| compound | theory | transition-state C–H bond length for the bond being broken [Å] | imaginary frequency of the transition state (magnitude, rigid slab) [1/cm] | Bader charge on the adsorbate in the transition state (net) [e] | ΔZPE‡ (forward) [eV] |
|---|---|---|---|---|---|
| loss of one H atom from adsorbed CH2C(CH2)O to the Ru(10-15) surface, leaving CH2C(CH)O* and H* | rev-vdW-DF2 | 1.58 | 850 | -0.90 | -0.17 |